Calculated properties

transition-state theory on r2SCAN+rVV10 predicts that the reaction HfCp(NMe2)3 → Hf(C5H5)(NMe2)2* + NMe2* (HfCp(NMe2)3 = (cyclopentadienyl)tris(dimethylamido)hafnium) at a full inhibitor layer of methanesulfonic acid (bound by MeSO3H → CH3SO3* + ½ H2; 6.1 per nm²), less one molecule per cell, on bare W(110) surface (at a gas pressure of 10 Pa, in a 1.48 nm² simulation cell) (remark: not checked against measurements; a lower path may exist; from a constrained structure, not a true saddle; the inhibitors move aside, over an unknown barrier; with estimated vibrations) has a log₁₀ of the Arrhenius prefactor for the surface reaction starting from the adsorbed state, in s⁻¹, at 250 °C of 8.2 and a log10(k/s⁻¹) from the adsorbed state at 250 °C of -49.4.